DFT results

When WN2 (space group P-6m2) is calculated with r2SCAN, the total magnetic moment per atom is 0.00 μ_B/atom.
We ran r2SCAN on the (011) facet of MnP-type palladium monosilicide and found that its E_vac − E_F is 4.80 eV.
We ran r2SCAN on Au5Ag5Pd2 (space group C2/m, monoclinic) and found that its bulk modulus is 136 GPa.
When ordered Hf1.5ZrTi0.5C2N (space group Pmma, orthorhombic) is calculated with PBEsol, the total magnetic moment per atom is 0.00 μ_B/atom.
We ran r2SCAN+rVV10 on CdCa2S3 (space group P-3m1, trigonal) and found that its ΔH_f is -1.90 eV atom⁻¹.
We ran r2SCAN+rVV10 on the (110) facet of Tl2Se2O7 (space group C2/c, monoclinic) (remark: perhaps lowered by a distortion) and found that its specific surface energy is 0.26 J m-2.
We ran r2SCAN on NbZrAlO6 (space group P321, trigonal) and found that its area-weighted mean surface energy from the Wulff construction is 1.40 J m-2, its Wulff area fraction of the main facet family is 22 %, its flatness of the Wulff polyhedron is 1, its elongation of the crystal's equilibrium form is 1.03, its particle sphericity from the Wulff construction is 0.96 and its formation energy at a particle size of 5 nm is -3.147 eV atom⁻¹.
When Ga4Gd12O23 (space group Pm, monoclinic) is calculated with r2SCAN, the bulk modulus is 137 GPa.
We ran r2SCAN+rVV10 on Sc31As10S30 (space group P-1) and found that its elongation of the crystal's equilibrium form is 1.03, its flatness of the Wulff polyhedron is 1.1, its Wulff area fraction of the main facet family is 25 %, its area-weighted mean surface energy from the Wulff construction is 0.75 J m-2, its formation energy at a particle size of 5 nm is -1.877 eV atom⁻¹ and its particle sphericity from the Wulff construction is 0.85.
When Ti3Hf2RbC4O2 (space group P-3m1, trigonal) is calculated with r2SCAN, the ρ is 7.63 g/cm^3, the energy relative to the most stable decomposition products is 59 meV per atom, the cohesive energy E_c is 6.87 eV atom⁻¹ and the DOS at the Fermi level is 0.09 per eV per atom.
We ran r2SCAN on strontium lanthanum gallate (space group Cmcm, orthorhombic) and found that its ΔH_f is -2.98 eV atom⁻¹.
When the (10-10) facet of MAX-phase Ti2GeC is calculated with r2SCAN, the E_vac − E_F is 4.05 eV.
When Ag2Hg2SiSe3S2 (space group C2) is calculated with r2SCAN, the cell volume per atom is 24.9 Å³/atom.
We ran r2SCAN on SnPbBe22Cu20Ni4 (space group P4mm, tetragonal) (remark: with spin-orbit coupling) and found that its energy relative to the most stable decomposition products is 31 meV per atom.
When InMg4PTe4 (space group P2_1, monoclinic) is calculated with HSE06, the calculated smallest direct gap is 2.59 eV, the ρ is 3.92 g/cm^3 and the energy relative to the most stable decomposition products is 38 meV per atom.
We ran r2SCAN+rVV10 on InCuBaS3 (space group Pmn2_1, orthorhombic) and found that its cell volume per atom is 24.3 Å³/atom.